Calculated properties

SnZr2CGe2 (#119) | PBEsol | average DOS within approximately ±0.2 eV of the Fermi level 0.425 states/eV per atom